Task: estimate the LDA result for the P42/nmc tetragonal modification of Hf0.5Zr0.5O2 (-1% biaxial strain relative to the polar phase's (011) plane, lowest-energy orientation for this phase, one Hf16Zr16O64 SQS cell) (remark: the same calculation in r2SCAN+rVV10 missed its lab check; functionals disagree widely).
Answer: mean static dielectric constant at fixed strain 52.0, out-of-plane static permittivity at fixed strain, fourfold axis in plane 89.5, smallest principal value of εr^S (static) 19.0, second-largest principal static permittivity at constant strain 47.5 and greatest principal value of the static relative permittivity tensor at zero strain change 89.5

Q: What does r²SCAN give for charge-compensated Ga-doped tetragonal ZrO2 (P42/nmc) with Ga on 12.5% of cation sites and vacancies on 3.12% of O sites (-2% biaxial strain relative to the polar phase's (111) plane, lowest-energy orientation for this phase, one Zr28Ga4O62 SQS cell) (remark: the same calculation in r2SCAN+rVV10 missed its lab check; the tetragonal cell is distorted, and is tetragonal only on average)?
A: The mean static dielectric constant at fixed strain is 27.4, the static ε^S33 in the film frame, fourfold axis at ~55° to the film normal is 26.2, the smallest principal value of εr^S (static) is 23.4, the second-largest principal static permittivity at constant strain is 27.3 and the greatest principal value of the static relative permittivity tensor at zero strain change is 31.4.

Task: estimate the r2SCAN+rVV10 result for P42/nmc-phase Hf0.5Zr0.5O2 with 1.56% O-site vacancies left uncompensated (0% biaxial strain relative to the polar phase's (001) plane, lowest-energy orientation for this phase, one Hf16Zr16O63 SQS cell) (remark: this method missed its lab check).
Answer: mean static dielectric constant at fixed strain 67.8, out-of-plane static permittivity at fixed strain, fourfold axis in plane 93.6, smallest principal value of εr^S (static) 17.5, second-largest principal static permittivity at constant strain 84.7 and greatest principal value of the static relative permittivity tensor at zero strain change 101.3

Q: What does GGA-PBEsol give for charge-compensated Ba-doped tetragonal ZrO2 (P42/nmc) with Ba on 3.12% of cation sites and vacancies on 1.56% of O sites (+1% biaxial strain relative to the polar phase's (111) plane, lowest-energy orientation for this phase, one Zr31BaO63 SQS cell) (remark: the same calculation in r2SCAN+rVV10 missed its lab check; the tetragonal cell is distorted, and is tetragonal only on average)?
A: The mean static dielectric constant at fixed strain is 34.9, the static ε^S33 in the film frame, fourfold axis at ~55° to the film normal is 32.0, the smallest principal value of εr^S (static) is 24.6, the second-largest principal static permittivity at constant strain is 35.7 and the greatest principal value of the static relative permittivity tensor at zero strain change is 44.2.

Task: estimate the GGA-PBEsol result for charge-compensated Nd-doped tetragonal HfO2 (P42/nmc) with Nd on 6.25% of cation sites and vacancies on 1.56% of O sites (-2% biaxial strain relative to the polar phase's (001) plane, lowest-energy orientation for this phase, one Hf30Nd2O63 SQS cell) (remark: the same calculation in r2SCAN+rVV10 missed its lab check; the tetragonal cell is distorted, and is tetragonal only on average).
Answer: mean static dielectric constant at fixed strain 34.3, out-of-plane static permittivity at fixed strain, fourfold axis in plane 36.9, smallest principal value of εr^S (static) 24.0, second-largest principal static permittivity at constant strain 32.6 and greatest principal value of the static relative permittivity tensor at zero strain change 46.1

Q: What does r2SCAN+rVV10 give for polar orthorhombic (Pca21) HfO2 with Gd on 12.5% of the cation sites and Ta on 12.5% of the cation sites (stress-free, one quasi-random Hf24Gd4Ta4O64 cell)?
A: The mean static dielectric constant at fixed strain is 23.0, the εa at fixed strain (static, long axis) is 20.2, the static relative permittivity εr along the b axis at constant strain is 25.3 and the εc at fixed strain (static, polar axis) is 23.6.

Q: What does r²SCAN give for polar orthorhombic (Pca21) Hf0.5Zr0.5O2 with Ba on 3.12% of the cation sites and compensating vacancies on 1.56% of the O sites ((111) film at +1% biaxial strain, one quasi-random Zr16Hf15BaO63 cell) (remark: not checked against measurements)?
A: The mean static dielectric constant at fixed strain is 25.2, the static relative permittivity εr along the film normal at constant strain is 24.3, the mean high-frequency relative permittivity is 4.84, the εa at fixed strain (static, long axis) is 21.7, the static relative permittivity εr along the b axis at constant strain is 26.8 and the εc at fixed strain (static, polar axis) is 27.0.

Q: What does GGA-PBEsol give for rutile TiO2 with 1 In for Ti and 1 F for O in 8 formula units (lowest arrangement found, stress-free, space group Cm, the ideal rutile cell's axes a ≤ b, single domain at 0 K and fixed strain) (remark: the same calculation in r2SCAN+rVV10 missed its lab check; a very soft mode makes the permittivity uncertain along one axis; the cell is polar, so this may be a frozen ferroelectric's response; undoped rutile TiO2 comes out much too soft)?
A: The average static dielectric constant is 219, the a-axis static dielectric constant is 292, the static relative permittivity along the b axis is 292 and the static dielectric tensor component εcc is 71.6.

Task: estimate the r2SCAN+rVV10 with PBEsol's Born charges and ε∞ result for rock-salt MgO with 2 Be for Mg in 16 formula units (one quasi-random cell, (001) film at +1% biaxial strain, space group P1, pseudocubic axes a ≤ b, single domain at 0 K and fixed strain) (remark: this method missed its lab check; r2SCAN+rVV10 misses the rise in permittivity seen in real (Be,Mg)O films).
Answer: average static dielectric constant 9.99, out-of-plane static dielectric constant 8.83, a-axis static dielectric constant 10.2, static relative permittivity along the b axis 11.0 and static dielectric tensor component εcc 8.83

Q: What does r2SCAN+rVV10 with PBEsol's Born charges and ε∞ give for rutile TiO2 with 1 Y for Ti and 1 interstitial H in 8 formula units (lowest arrangement found, stress-free, space group P1, the ideal rutile cell's axes a ≤ b, single domain at 0 K and fixed strain) (remark: this method missed its lab check; the cell is polar, so this may be a frozen ferroelectric's response; undoped rutile TiO2 comes out much too soft)?
A: The average static dielectric constant is 66.1, the a-axis static dielectric constant is 61.2, the static relative permittivity along the b axis is 65.6 and the static dielectric tensor component εcc is 71.6.

Q: What does LDA give for rutile TiO2 with 2 Y_Ti and 1 V_O per 8-f.u. cell ((101) layer lattice-matched by strain to SnO2, lowest in energy of the arrangements tried, space group P1, parent rutile cell axes, single domain under constant strain at 0 K) (remark: the same calculation in r2SCAN+rVV10 missed its lab check; undoped rutile TiO2 comes out much too soft)?
A: The average static dielectric constant is 33.0, the out-of-plane static dielectric constant is 35.5, the a-axis static dielectric constant is 29.9, the static relative permittivity along the b axis is 29.9 and the static dielectric tensor component εcc is 39.3.

Task: estimate the r²SCAN result for polar orthorhombic (Pca21) Hf0.5Zr0.5O2 with Mg on 6.25% of the cation sites and compensating vacancies on 3.12% of the O sites ((111) film, biaxial strain ε = +2%, one quasi-random cation arrangement in a Hf15Zr15Mg2O62 cell) (remark: not checked against measurements).
Answer: mean static dielectric constant at fixed strain 27.1, static relative permittivity εr along the film normal at constant strain 26.7, mean high-frequency relative permittivity 4.72, εa at fixed strain (static, long axis) 21.9, static relative permittivity εr along the b axis at constant strain 28.2 and εc at fixed strain (static, polar axis) 31.1

Q: What does GGA-PBEsol give for polar orthorhombic (Pca21) Hf0.5Zr0.5O2 with Sr on 3.12% of the cation sites and compensating vacancies on 1.56% of the O sites ((111) film, biaxial strain ε = 0%, one quasi-random cation arrangement in a Zr16Hf15SrO63 cell) (remark: not checked against measurements)?
A: The mean static dielectric constant at fixed strain is 24.5, the static relative permittivity εr along the film normal at constant strain is 24.8, the mean high-frequency relative permittivity is 5.27, the εa at fixed strain (static, long axis) is 21.5, the static relative permittivity εr along the b axis at constant strain is 26.2 and the εc at fixed strain (static, polar axis) is 25.7.

Task: estimate the HSE06 result for monoclinic P21/c Hf0.5Zr0.5O2 with 12.5% cation-site Fe doping and 3.12% of O sites vacant for charge compensation (stress-free, Hf14Zr14Fe4O62 SQS supercell, one configuration).
Answer: mean static dielectric constant at fixed strain 18.3, smallest principal value of εr^S (static) 16.1, second-largest principal static permittivity at constant strain 18.7 and greatest principal value of the static relative permittivity tensor at zero strain change 20.1

Q: What does GGA-PBEsol give for titanium-doped tetragonal-phase ZrO2 (P42/nmc), doping level 6.25% of cation sites (+2% biaxial strain relative to the polar phase's (111) plane, lowest-energy orientation for this phase, one Zr30Ti2O64 SQS cell) (remark: the same calculation in r2SCAN+rVV10 missed its lab check; the tetragonal cell is distorted, and is tetragonal only on average)?
A: The mean static dielectric constant at fixed strain is 51.1, the static ε^S33 in the film frame, fourfold axis at ~55° to the film normal is 34.5, the smallest principal value of εr^S (static) is 20.1, the second-largest principal static permittivity at constant strain is 43.4 and the greatest principal value of the static relative permittivity tensor at zero strain change is 90.0.

Task: estimate the LDA result for vacancy-compensated P42/nmc ZrO2 with 6.25 cation% Y and 1.56% of the O sites empty (dopants filling adjacent cation layers in sequence, layer normal along c of the polar phase) (Zr30Y2O63 cell at its equilibrium lattice parameters) (remark: the same calculation in r2SCAN+rVV10 missed its lab check).
Answer: mean static dielectric constant at fixed strain 35.3, smallest principal value of εr^S (static) 23.4, second-largest principal static permittivity at constant strain 40.5 and greatest principal value of the static relative permittivity tensor at zero strain change 41.8

Task: estimate the GGA-PBEsol result for titanium-doped tetragonal-phase Hf0.5Zr0.5O2 (P42/nmc), doping level 18.8% of cation sites (stress-free, Hf13Zr13Ti6O64 SQS supercell, one configuration) (remark: the same calculation in r2SCAN+rVV10 missed its lab check; the tetragonal cell is distorted, and is tetragonal only on average; the cell is held, and may deform if free).
Answer: mean static dielectric constant at fixed strain 45.1, smallest principal value of εr^S (static) 21.5, second-largest principal static permittivity at constant strain 37.0 and greatest principal value of the static relative permittivity tensor at zero strain change 76.7

Task: estimate the GGA-PBEsol result for Zr-doped SrTiO3 perovskite (1 Zr replacing Ti per 4 f.u.) (single-domain (001) thin film, +1% in-plane biaxial strain, P1 structure, pseudocubic notation with a ≤ b, 0 K, strain held fixed) (remark: the same calculation in r2SCAN+rVV10 missed its lab check; for one orientation of the dopants; the cell is polar, so this may be a frozen ferroelectric's response; omits the quantum motion that keeps real SrTiO3 non-polar).
Answer: average static dielectric constant 60.9, out-of-plane static dielectric constant 51.8, a-axis static dielectric constant 64.1, static relative permittivity along the b axis 66.8 and static dielectric tensor component εcc 51.8

Task: estimate the LDA result for monoclinic (P21/c) ZrO2 with Lu on 6.25% of the cation sites and Nb on 6.25% of the cation sites (stress-free, one quasi-random Zr28Lu2Nb2O64 cell).
Answer: mean static dielectric constant at fixed strain 20.1, smallest principal value of εr^S (static) 16.2, second-largest principal static permittivity at constant strain 21.1 and greatest principal value of the static relative permittivity tensor at zero strain change 23.0

Q: What does LDA give for monoclinic P21/c HfO2 with 3.12% cation-site Ca doping and 1.56% of O sites vacant for charge compensation (0% biaxial strain relative to the polar phase's (111) plane, lowest-energy orientation for this phase, one Hf31CaO63 SQS cell) (remark: not checked against measurements; the monoclinic phase is strongly distorted)?
A: The mean static dielectric constant at fixed strain is 23.5, the εzz(0) at fixed strain, z along the film normal, long axis ≈55° and twofold axis ≈55° from z, z within its acute angle is 20.0, the mean high-frequency relative permittivity is 4.90, the smallest principal value of εr^S (static) is 15.5, the second-largest principal static permittivity at constant strain is 21.4 and the greatest principal value of the static relative permittivity tensor at zero strain change is 33.7.

Task: estimate the r²SCAN result for Ce-doped polar orthorhombic HfO2 (Pca2₁) with Ce on 37.5% of cation sites (stress-free, Hf20Ce12O64 SQS supercell, one configuration) (remark: the polar phase is strongly distorted; linear only in small fields).
Answer: mean static dielectric constant at fixed strain 33.1, εa at fixed strain (static, long axis) 25.2, static relative permittivity εr along the b axis at constant strain 31.0 and εc at fixed strain (static, polar axis) 43.0

Q: What does r2SCAN+rVV10 give for monoclinic (P21/c) HfO2 with Ti on 6.25% of the cation sites (clamped to the polar phase's (001) plane at +3% biaxial strain, in its own lowest orientation, one quasi-random Hf30Ti2O64 cell) (remark: not checked against measurements)?
A: The mean static dielectric constant at fixed strain is 19.0, the out-of-plane static dielectric constant at constant strain, long and twofold axes lying in the film plane is 21.4, the mean high-frequency relative permittivity is 4.68, the smallest principal value of εr^S (static) is 15.6, the second-largest principal static permittivity at constant strain is 19.7 and the greatest principal value of the static relative permittivity tensor at zero strain change is 21.6.

Q: What does LDA give for Zr-substituted Ruddlesden-Popper Sr3Ti2O7 (1 Zr on Ti sites per 2 f.u.) (stress-free, space group C2, the ideal Ruddlesden-Popper cell's axes a ≤ b, single domain at 0 K and fixed strain) (remark: the same calculation in r2SCAN+rVV10 missed its lab check; functionals disagree over twofold along one direction; the cell is polar, so this may be a frozen ferroelectric's response; its symmetry isn't settled)?
A: The average static dielectric constant is 98.3, the a-axis static dielectric constant is 134, the static relative permittivity along the b axis is 135 and the static dielectric tensor component εcc is 25.7.

Task: estimate the r²SCAN result for monoclinic (P21/c) ZrO2 with Sn on 3.12% of the cation sites (stress-free, one quasi-random Zr31SnO64 cell).
Answer: mean static dielectric constant at fixed strain 20.0, smallest principal value of εr^S (static) 16.5, second-largest principal static permittivity at constant strain 20.9 and greatest principal value of the static relative permittivity tensor at zero strain change 22.7